First-principles data

RPBE on r2SCAN+rVV10 geometries predicts that the TiN/Al<sub>0.67</sub>Sc<sub>0.33</sub>N/TiN stack in short circuit ((0001)-oriented wurtzite film, Ti-terminated (111) electrodes) (8 cation planes thick, ordered alloy with zigzag chains of the rarer cation, rock-salt TiN strained to fit the film, abrupt single-domain model, polarized from bottom to top, with one added N atom in the layer of cation plane 2 from the bottom, one per 55 Å², neutral cell) (remark: not checked against measurements; the electrode is strained by up to 5.6%) has a formation energy of the added N, relative to N<sub>2</sub> at 0 K, uncorrected of 2.34 eV.